Computed values

formula & symmetry & system & method & remark & result \\
\hline
BF3 adsorbed on amorphous InGaZnO4 with 6.9 OH per nm² & - & coverage 0.86 per nm², intact & r²SCAN+rVV10 & partly dissociated, with a bond stretched by over 18%; one small patch, and a learned potential made the glass; the surface is metastable, as it has a lower form; a bond of the surface opens & net QTAIM charge of the adsorbate -0.02 e; shift in the local vacuum level above the surface upon adsorption 0.85 eV \\
H-terminated Si(100)-(2×1) (one H per dimer atom) & - & etch step (*Si)2(*SiH)CH + HCl(g) → (*Si)(*SiH)CH2 + *SiCl (HCl breaking the C-Si back bond; C in place of the reacting Si atom), 1.18 nm² slab model & HSE06-D3(BJ)//r²SCAN+rVV10 & not checked against measurements & energy of adsorption before reaction (negative = favourable) -0.28 eV; product energy relative to the separated reactants -0.38 eV \\
surface dissociation of SiCl* to Cl* + Si* on Rh(211) precovered by silicon (23.4 atoms nm⁻²) & - & lateral cell area: 1.07 nm² & RPBE//rev-vdW-DF2 & the layer has a lower arrangement that the search missed; the barrier may be far too high, as the path may not begin at the reactant's lowest pose; the surface itself rearranges; counts from the reactant's rearranged layer; the top may be too high, as its layer is in a higher form than the reactant's; only an estimate, as no saddle converged & ΔΔE_TS (covered − clean, each vs. gas phase) 5.47 eV \\
gas-phase reaction Sn(NCO)4 → Sn(NCO)3 + NCO & - & - & ωB97M(2)//PBE0-D3(BJ) & not checked against measurements & BDE_298 358.3 kJ/mol \\
a-In–Ga–Zn–O with cation ratio In:Ga:Zn = 1:1:4 & - & O atom (bonded to 1 Ga and 2 Zn; 2.91 Å from the defect) at an O vacancy holding two H (charge +2; as one H on metal and a hydroxyl; the missing O was bonded to 2 Ga and 1 Zn; nearest metals Ga at 1.8 Å, Zn at 1.9 Å, Ga at 2.0 Å, Ga at 3.2 Å and Ga at 3.4 Å) & r2SCAN & such values missed their lab check; a learned potential made the glass; the sign means little, as η is near 1 & ¹⁷O quadrupolar coupling constant C_Q -4.24 MHz; ηQ 0.95 \\
amorphous In-Ga oxide (In:Ga = 1:5) & - & O atom (bonded to 1 In and 2 Ga at 1.90 to 2.14 Å), defect-free, quenched sample 1 & HSE06 on r²SCAN geometries & such values missed their lab check; a learned potential made the glass & ¹⁷O quadrupolar coupling constant C_Q 4.22 MHz \\
ZrO₂ (polar orthorhombic Pca2₁) doped with Mn on 9.38% of the cation sublattice and charge-balanced by vacancies on 4.69% of O sites & - & no applied stress, one SQS realization with cell contents Zr₂₉Mn₃O₆₁ & r²SCAN+rVV10 & a more distorted form of the stress-free polar phase is lower & ⟨Z*⟩ of Mn 2.45 e; ⟨Z*⟩ of Zr 5.32 e; ⟨Z*⟩ of O -2.65 e \\
a-SiO₂ slab with 4.1 surface OH per nm² & - & reaction O-H* + HfI4 → O-HfI3* + HI at a full inhibitor layer of acetic acid (bound by AcOH + OH* → C2H3O2* + H2O; 3.4 per nm²), less one molecule per cell,, slab cell with a surface area of 1.45 nm² & ωB97M-V//r²SCAN+rVV10 & not checked against measurements; one patch of a glass that a learned potential made; the separated products may be too high; the slab has a lower form & net reaction energy with reactants and products at infinite separation -1.04 eV \\
CHCCHCC on Al/Ir-terminated IrAl(110) & - & - & r²SCAN+rVV10//rev-vdW-DF2 & the same calculation in rev-vdW-DF2 missed its lab check & formation energy referenced to gas-phase CH₄ and H₂ 7.59 eV \\
gaseous RuF6 & - & name: ruthenium hexafluoride & ωB97M-V//ωB97X-D3(BJ) & the singlet is spin-contaminated, so the true gap is probably about twice this & electronic energy of the singlet state with respect to the triplet state 0.31 eV \\
CN adsorbed on Si-terminated CoSi2(111) & - & - & RPBE//rev-vdW-DF2 & the same calculation in rev-vdW-DF2 missed its lab check & formation energy relative to CH₄(g), NH₃(g) and H₂(g) 3.03 eV \\
SiO on Al-terminated Al₃Ta(110) & - & - & detailed balance with unit sticking on r²SCAN+rVV10//rev-vdW-DF2 & the same calculation in rev-vdW-DF2 missed its lab check on binding energies & log10 of the desorption rate constant in s⁻¹ at 200 °C -9.7; log10 of the desorption rate constant in s⁻¹ at 300 °C -5.1; log10 of the desorption rate constant in s⁻¹ at 400 °C -2.0 \\
the gas-phase reaction Cu(NEtMe) → Cu + NEtMe & - & - & PBE0-D3(BJ) & not checked against measurements & BDE_298 173.1 kJ/mol; reaction entropy at 298 K and 1 bar 130 J/(mol K) \\
chlorine loss from adsorbed SiHCl₃ (SiHCl₃* → SiHCl₂* + Cl*) on the Mo/Si-terminated (110) slab of tetragonal MoSi₂ & - & - & r²SCAN+rVV10//rev-vdW-DF2 & the same calculation in rev-vdW-DF2 missed its lab check & activation energy from the adsorbed reactant 0.21 eV; energy of the activated complex relative to the reactant in the gas phase -1.61 eV \\
ruthenium (0001) surface with adsorbed HCOO & - & lateral cell area: 1.02 nm² & RPBE//rev-vdW-DF2 & lies above a mixture of thinner and denser layers in rev-vdW-DF2 & adsorbate formation energy, averaged over all adsorbates at 2.9/nm², with respect to H₂O(g), CH₄(g) and H₂(g) 1.57 eV; adsorbate formation energy, averaged over all adsorbates at 3.9/nm², with respect to H₂O(g), CH₄(g) and H₂(g) 1.59 eV \\
gaseous Mo(OMe)3 & - & name: trimethoxomolybdenum & B2GP-PLYP-D3(BJ)//ωB97X-D3(BJ) & not checked against measurements; a ground state's spin is unsure & IE_ad 6.19 eV \\
Si₃N₄ & - & primary N recoil, β-Si3N4 structure, on a threefold axis, bonded to 3 Si, 182-atom cell at 0 K, kicked along [-0.73 0.22 0.51 1], 40° from pointing at a bonded neighbour, on a line that passes 0.4 Å from the Si atom 4.3 Å ahead, one trajectory after a recoil of 32.6 eV & r²SCAN molecular dynamics & - & number of nitrogen vacancies remaining 1; number of silicon vacancies remaining 0.00; number of surviving interstitials, off-site atoms and antisites 2; number of atoms relocated to another lattice site of their own species 1; final displacement of the primary knock-on atom 2.8 angstrom \\
Mg/Ti co-doped rocksalt AlN with 25% Mg and 25% Ti on the cation sites & - & no applied stress, one SQS realization with cell contents Al₂₄Mg₁₂Ti₁₂N₄₈ & r2SCAN & not checked against measurements & lattice constant a 4.164 angstrom \\
a-In–Ga–Zn–O with cation ratio In:Ga:Zn = 5:1:6 & - & O atom (bonded to 4 In; 3.48 Å from the defect) at an O vacancy holding one H (charge -1; as H on metal; the missing O was bonded to 1 In, 1 Ga and 1 Zn; nearest metals Ga at 1.8 Å, Zn at 2.1 Å, In at 2.7 Å, In at 3.0 Å and Zn at 3.0 Å) & LAK on r²SCAN geometries & such values missed their lab check; a learned potential made the glass; it may ionize in a larger cell; metals trap two of the electrons, and in HSE06 such forms are almost never as stable as charge +1; includes a lasting rearrangement of the glass & ¹⁷O quadrupolar coupling constant C_Q 4.23 MHz \\
Cl on O's site in amorphous In-Ga-Zn oxide (In:Ga:Zn = 1:3:6) & - & at an O site originally bonded to Ga at 1.84 Å, Zn at 1.99 Å, Zn at 2.01 Å, Zn at 2.07 Å, Fermi level at the conduction band minimum, against ½Cl2 and ½O2 & HSE06 (relaxed in HSE06) & a learned potential made the glass; not checked against measurements; one site in one model & charged-state formation energy (q = +1) 1.90 eV; charged-state formation energy (q = -1) 3.10 eV \\
gas-phase dissociation In(CH2Ph)Cl2 → InCl2 + CH2Ph & - & - & B2GP-PLYP-D3(BJ)//ωB97X-D3(BJ) & not checked against measurements; spin-contaminated & dissociation energy at 0 K 2.32 eV \\
ZrO₂ (T phase, P42/nmc symmetry) & - & pinned to the (111) surface mesh of the polar phase at +2% biaxial strain, own lowest-energy film orientation & HSE06 on r²SCAN+rVV10 geometries & not checked against measurements & offset of the highest occupied level from that of the polar Pca2_1 film, aligned at the anions -0.21 eV; CBO with respect to the polar Pca21 film, aligned at the anions -0.03 eV \\
gas-phase reaction Al(CH3CH(CH3)O)(CH3)2 + cyclo[NHSiH2NHSiH2] → Al(NHSiH2NHSiH2CH3)(CH3CH(CH3)O)(CH3) & - & second reactant: a molecular model of a silazane ring of two Si; surface modeled: silicon nitride & transition-state theory with Eckart tunneling on PW6B95-D3(BJ)//ωB97X-D3(BJ) & not checked against measurements; a structure keeps a stray imaginary mode; overstated, as the saddle lies below the reactants & log₁₀[k∞(100 °C)/(cm³ molec⁻¹ s⁻¹)] -12.9; log₁₀[k∞(200 °C)/(cm³ molec⁻¹ s⁻¹)] -13.7; log₁₀[k∞(300 °C)/(cm³ molec⁻¹ s⁻¹)] -14.2; log₁₀[k∞(400 °C)/(cm³ molec⁻¹ s⁻¹)] -14.5 \\
Ta & No. 229 & - & RPBE on rescaled r²SCAN geometries & - & bulk density of states at the Fermi energy 1.33 states/(eV atom) \\